We ran hybrid DFT (HSE06) on Au on Si's site in 3C-SiC in F-43m (net spin 3 μB at charge 0 and 2 μB at charge -1) (remark: the spin is unsure; such values missed their lab check) and found that its E(q = 0, Req of q = -1) − E(q = 0, Req of q = 0) is 0.25 eV, its Huang-Rhys parameter for charge state 0, from the relaxed geometry of charge state -1 is 5.4, its ħΩ (charge 0, 0/-1 configuration coordinate) is 36 meV, its E(q = -1, Req of q = 0) − E(q = -1, Req of q = -1) is 0.25 eV, its Huang-Rhys parameter for charge state -1, from the relaxed geometry of charge state 0 is 5.2 and its ħΩ (charge -1, 0/-1 configuration coordinate) is 37 meV.
We ran hybrid DFT (HSE06) on As at the O position (As_O) in monoclinic zirconium dioxide in #14 (O sublattice position coordinated by 4 Zr atoms, mean separation 2.21 Å, total spin magnetization 1 μB (charge state +4), 0 μB (charge state +3)) (remark: it has rearranged away from the named sites; one charge is never the lowest (negative U); such values missed their lab check) and found that its E(q = +4, Req of q = +3) − E(q = +4, Req of q = +4) is 0.85 eV, its Huang-Rhys parameter for charge state +4, from the relaxed geometry of charge state +3 is 20, its ħΩ (charge +4, +4/+3 configuration coordinate) is 35 meV, its E(q = +3, Req of q = +4) − E(q = +3, Req of q = +3) is 0.88 eV, its Huang-Rhys parameter for charge state +3, from the relaxed geometry of charge state +4 is 20 and its ħΩ (charge +3, +4/+3 configuration coordinate) is 36 meV.
We ran HISS on the Ge–Pt complex (Ge_Si–Pt_Si) in c-silicon (μ_tot(q = +2) = 0 μB, μ_tot(q = +1) = 1 μB) (remark: the pair isn't bound at some charges; such values missed their lab check) and found that its E(q = +2, Req of q = +1) − E(q = +2, Req of q = +2) is 0.16 eV, its Huang-Rhys parameter for charge state +2, from the relaxed geometry of charge state +1 is 10, its ħΩ (charge +2, +2/+1 configuration coordinate) is 16 meV, its E(q = +1, Req of q = +2) − E(q = +1, Req of q = +1) is 0.16 eV, its Huang-Rhys parameter for charge state +1, from the relaxed geometry of charge state +2 is 10 and its ħΩ (charge +1, +2/+1 configuration coordinate) is 16 meV.
When the Zr–O complex (Zr_Si–O_i) in α-quartz silica in #154 (μ_tot(q = +1) = 1 μB, μ_tot(q = 0) = 0 μB) is calculated with HISS (remark: it has rearranged away from the named sites; such values missed their lab check), the E(q = +1, Req of q = 0) − E(q = +1, Req of q = +1) is 2.13 eV and the E(q = 0, Req of q = +1) − E(q = 0, Req of q = 0) is 3.04 eV.
When the N–Ta complex (N_O–Ta_Hf) in baddeleyite-type hafnia (3-coordinate O site, mean O–Hf bond length 2.08 Å, spin-only moments 1 μB (charge +3) and 0 μB (charge +2), charge +3 in a higher-lying local minimum) is calculated with DFT (r2SCAN) (remark: one charge is never the lowest (negative U); the pair isn't bound at some charges; from an extrapolated curve; such values missed their lab check), the E(q = +3, Req of q = +2) − E(q = +3, Req of q = +3) is 1.10 eV and the Huang-Rhys parameter for charge state +3, from the relaxed geometry of charge state +2 is 28.
We ran HISS on the F–vacancy complex (F_O–V_O) in α-aluminum oxide (μ_tot(q = +2) = 1 μB, μ_tot(q = +1) = 0 μB) (remark: the pair isn't bound at some charges; such values missed their lab check) and found that its E(q = +2, Req of q = +1) − E(q = +2, Req of q = +2) is 1.80 eV, its Huang-Rhys parameter for charge state +2, from the relaxed geometry of charge state +1 is 29, its ħΩ (charge +2, +2/+1 configuration coordinate) is 55 meV, its E(q = +1, Req of q = +2) − E(q = +1, Req of q = +1) is 1.71 eV, its Huang-Rhys parameter for charge state +1, from the relaxed geometry of charge state +2 is 28 and its ħΩ (charge +1, +2/+1 configuration coordinate) is 54 meV.